[PBEsol] monoclinic Co₂AgCu₂ in C2/m, #12: net magnetic moment μ = 0.65 μB per atom
[PBE] rhombohedral LaFe₁₂Si₆ in R3̄m, #166: net magnetic moment μ = 1.03 μB per atom